First-principles data

* C2 Ge2 Si1 (Cm, monoclinic): PBEsol DOS within ~0.4 eV of EF 0.125 states/eV per atom